{"formula": "Fe6NiGaN2", "sg": "Fm-3m", "case": "neutral antisite Ni on the Ga sublattice (Ni_{Ga}), vs. pure elements, 40 atoms/cell", "xc": "PET-OMat-S (machine-learned potential)", "formation energy [eV]": 0.61}
{"formula": "Ga3Al3As4Sb2", "sg": "P3m1", "case": "neutral antisite As on the Sb sublattice (As_{Sb}) (next to 3 Al and 1 Ga), vs. pure elements, 48 atoms/cell", "xc": "BEEF-vdW", "remark": "doubtful: it includes the strain energy of another functional's geometry", "formation energy [eV]": -0.97}
{"formula": "Hf6PdIn2", "sg": "P-62m", "case": "neutral Hf vacancy (V_{Hf}) (13-fold site), vs. pure elements, 27 atoms/cell", "xc": "PBEsol", "formation energy [eV]": 2.23}
{"formula": "Ga5AlN6", "sg": "C222", "case": "neutral N vacancy (V_{N}) (next to 1 Al and 3 Ga), vs. pure elements, 24 atoms/cell", "xc": "LDA", "remark": "doubtful: it includes the strain energy of another functional's geometry", "formation energy [eV]": 4.59}
{"formula": "Pb8SSe3Te4", "sg": "R-3m", "case": "neutral Pb vacancy (V_{Pb}) (next to 3 Se and 3 Te), vs. pure elements, 32 atoms/cell", "xc": "PET-OMAD-S (machine-learned potential)", "formation energy [eV]": 1.52}
{"formula": "UAsSb", "sg": "P4/nmm", "case": "neutral Sb vacancy (V_{Sb}), vs. pure elements, 24 atoms/cell", "xc": "PET-OMat-S (machine-learned potential)", "formation energy [eV]": 1.06}
{"formula": "Ba3In5", "sg": "P63/mmc", "case": "neutral Ba vacancy (V_{Ba}) (14-fold site), 32-site supercell, μ_Ba at the Ba-rich limit", "xc": "MACE-MPA-0 (machine-learned potential)", "formation energy [eV]": 1.83}
{"formula": "VHf2NbO8", "sg": "Cmm2", "case": "neutral O vacancy (site 4 of 4), 24-atom cell, from the pure elements", "xc": "PBEsol", "formation energy [eV]": 5.94}